DFT results

| Formula | Space group | Case | Theory | Remark | Result |
|---|---|---|---|---|---|
| niobium molybdenum telluride NbMoTe₄ | - | 2D sheet | r2SCAN+SOC | - | DOS near EF (about ±0.2 eV) 0.614 states/eV per atom |
| intermetallic TaVRu₂ | P4/mmm | biaxially strained by -1.5% in the (001) plane | DFT (LDA) | - | DOS near EF (about ±0.2 eV) 0.890 states/eV per atom; average band velocity magnitude at EF 3.813 10⁵ m/s |
| tantalum niobium arsenide Ta₂Nb₃As₅ | C2/m | - | DFT (LDA) | - | DOS near EF (about ±0.2 eV) 0.604 states/eV per atom |
| B2 CoFe | Pm-3m | - | DFT-PBEsol | - | DOS near EF (about ±0.2 eV) 0.826 states/eV per atom; average band velocity magnitude at EF 3.617 10⁵ m/s; spin polarisation near the Fermi level -62.22 %; G_VRH 98.72 GPa; VRH Young's modulus 256.9 GPa; elastic tensor component C11 290.5 GPa |
| tin platinum selenide SnPtSe₄ | P-3m1 | - | rev-vdW-DF2 | - | DOS near EF (about ±0.2 eV) 0.187 states/eV per atom |
| hafnium niobium nitride Hf₃NbN₄ | R-3m | biaxially strained by -3% in the (0001) plane | RPBE | doubtful | DOS near EF (about ±0.2 eV) 0.357 states/eV per atom |
| zirconium titanium germanide ZrTiGe₂ | Pmma | +1.5% shear deformation between [010] and [001] | optB86b-vdW | - | DOS near EF (about ±0.2 eV) 0.477 states/eV per atom |
| RuPtGeSi | P4mm | - | revTPSS | - | DOS near EF (about ±0.2 eV) 0.395 states/eV per atom; average band velocity magnitude at EF 4.502 10⁵ m/s |
| δ-TiN | - | - | DFT-PBE | - | DOS near EF (about ±0.2 eV) 0.426 states/eV per atom; average band velocity magnitude at EF 7.005 10⁵ m/s |
| zirconium niobium carbide Zr₃Nb₂C₅ | I4/mmm | 10 GPa | DFT-PBE | - | DOS near EF (about ±0.2 eV) 0.292 states/eV per atom |
| Ti5NiBSi2 | Amm2 | - | DFT-PBE | - | DOS near EF (about ±0.2 eV) 0.929 states/eV per atom |
| Hf₂Zr₂C₃N | R-3m | - | DFT-PBE | - | DOS near EF (about ±0.2 eV) 0.148 states/eV per atom |
| Sr2CeWS6 | P4/mmm | at 4 GPa | DFT-PBEsol | doubtful | DOS near EF (about ±0.2 eV) 0.425 states/eV per atom; maximum local spin moment 0.000 μ_B |
| L12 VRh₃ | - | [001] axis strained uniaxially by +0.8% | DFT (LDA) | - | DOS near EF (about ±0.2 eV) 0.592 states/eV per atom; average band velocity magnitude at EF 4.913 10⁵ m/s; energy difference ΔE with respect to the unstrained lattice 0.918 meV per atom; stress along the uniaxial loading direction (positive for tension) 2.871 GPa |
| vanadium silicide VSi₂ | I4/mmm | lattice fixed to that of WSi₂ | DFT-r2SCAN | - | DOS near EF (about ±0.2 eV) 0.416 states/eV per atom; average band velocity magnitude at EF 5.157 10⁵ m/s |
| Co2PtNiSi4 | Pm | on the lattice of Ir2PtNiSi4 | DFT (LDA) | - | DOS near EF (about ±0.2 eV) 0.310 states/eV per atom |
| PdNi₃Ge₂Si₂ | Pm | biaxially strained by -1.5% in the (001) plane | DFT-PBEsol | - | DOS near EF (about ±0.2 eV) 0.295 states/eV per atom; energy difference ΔE with respect to the unstrained lattice 5.471 meV per atom; average in-plane stress (tensile positive) -4.236 GPa |
| HfZr3Si4 | Pm | +3.6% shear strain between [100] and [010] | DFT-PBEsol | - | DOS near EF (about ±0.2 eV) 0.259 states/eV per atom; energy difference ΔE with respect to the unstrained lattice 5.965 meV per atom; shear stress 3.077 GPa |
| AlBCSe | P3m1 | lattice fixed to that of AlBCS | rVV10 | - | DOS near EF (about ±0.2 eV) 0.253 states/eV per atom; average band velocity magnitude at EF 9.428 10⁵ m/s |
| PdAs₂O₆ | P-31m | - | DFT-PBE | - | DOS near EF (about ±0.2 eV) 0.459 states/eV per atom; elastic tensor component C11 292.9 GPa; elastic tensor component C12 153.1 GPa; elastic tensor component C13 78.75 GPa; elastic tensor component C33 170.0 GPa; elastic tensor component C44 1.38 GPa |
| GeSi₄C₄Sn | R3m | - | DFT (LDA) | - | DOS near EF (about ±0.2 eV) 0.160 states/eV per atom |
| CoNiB2 | Pmn21 | -1.5% uniaxial strain along [100] | DFT (LDA) | - | DOS near EF (about ±0.2 eV) 0.452 states/eV per atom |
| zirconium niobium oxide ZrNbO₄ | P4/mmm | [001] axis strained uniaxially by +1.6% | DFT-PBE | - | DOS near EF (about ±0.2 eV) 0.767 states/eV per atom; energy difference ΔE with respect to the unstrained lattice 3.525 meV per atom; stress along the uniaxial loading direction (positive for tension) 6.788 GPa |
| D022 VAl₃ | - | biaxially strained by +3.6% in the (001) plane | DFT-PBEsol | - | DOS near EF (about ±0.2 eV) 0.277 states/eV per atom; average band velocity magnitude at EF 1.871 10⁵ m/s; energy difference ΔE with respect to the unstrained lattice 33.31 meV per atom; average in-plane stress (tensile positive) 9.576 GPa |